DFT results

compound; space group; case; functional; remark; result
ordered InP₀.₄Sb₀.₆(010) surface; No. 71; film thickness 8.7 Å; BEEF-vdW; doubtful: it includes the strain energy of another functional's geometry; surface energy 0.36 J/m²
Zn₃SSeTe; No. 44; -; GGA-PBEsol; -; compression modulus 63 GPa
kotulskite (palladium monotelluride); -; chlorine at the tellurium position, sublattice concentration 1/24; rev-vdW-DF2; doubtful; mean density of states in a window of roughly ±0.4 eV centred on EF 0.459 states/eV per atom
Ti₂MoMn₃(110) surface; No. 123; film thickness 6.2 Å; r²SCAN; doubtful; "mean density of states in a window of roughly ±0.2 eV centred on EF 1.020 states/eV per atom; spin polarization ratio near the Fermi energy -8.07 %; largest atomic spin magnetic moment 3.154 μB"
NaBeSb(11-20) surface; No. 194; film thickness 6.2 Å; GGA-PBEsol; -; surface energy 0.80 J/m²
zirconium dodecaboride(001) surface; No. 225; film thickness 7.4 Å; HSE; -; mean density of states in a window of roughly ±0.2 eV centred on EF 0.176 states/eV per atom
A15 Ti₃Ir; No. 223; zinc at the iridium position, sublattice concentration 1/8; r²SCAN; -; mean density of states in a window of roughly ±0.4 eV centred on EF 1.231 states/eV per atom
BaPt₂CuGa₄(10-10) surface; No. 166; film thickness 4.9 Å; HSE; doubtful: it includes the strain energy of another functional's geometry; surface energy 0.87 J/m²
dihafnium silicide; No. 140; tin at the silicon position, sublattice concentration 1/8; r²SCAN; -; mean density of states in a window of roughly ±0.4 eV centred on EF 0.401 states/eV per atom
ordered YAs₀.₅Sb₀.₅; No. 194; -; HSEsol; -; calculated electronic band gap 0.00 eV
Zr2Ti3NbN6; P3m1; -; r²SCAN; -; mean density of states in a window of roughly ±0.4 eV centred on EF 0.393 states/eV per atom
AuCu₅Sn₆; No. 162; -; BLYP; -; mean density of states in a window of roughly ±0.4 eV centred on EF 0.345 states/eV per atom